DFT results

According to HSE06, the P_i⁰ defect in Al8P5Sb3 (space group Amm2) (calculated in a cell of 32 atoms) has a calculated energy separation between the highest filled and lowest empty states of 0.000 eV. According to LDA, PbBi2Po4 (space group R-3m) has a calculated energy separation between the highest filled and lowest empty states of 0.000 eV.